1. Al$_{4}$H$_{4}$S$_{3}$Se (P1): rVV10 (remark: doubtful) electron band mass 0.80 mₑ
2. Ba4SbTe2I (I4/mmm): DFT-r2SCAN (remark: doubtful) electron band mass 0.36 mₑ
3. BiO$_{4}$Y (C2/c): r2SCAN+rVV10 electron band mass 0.35 mₑ
4. B$_{5}$N$_{4}$P (I$\bar{4}$): GFN1-xTB (tight binding) electron band mass 0.75 mₑ